First-principles data

ZrVIr [No. 38] by DFT-r2SCAN → calculated band gap 0.00 eV
MnNi8Zn3N3 [No. 47] by DFT-r2SCAN (remark: the magnetic order is undecided) → largest atomic moment 2.94 μB, magnetisation 0.09 T, size of the spin polarisation at Fermi level 1 %, lead of parallel spins over the best other order -15 meV per magnetic atom
InTaF6 [No. 13] by DFT-HSE06 → calculated band gap 4.62 eV
Mg2PdO4 [No. 91] by derived from HSE06, and from the study of doping limits (r²SCAN, against HSE06's band edges) → span between the two doping limits 1.70 eV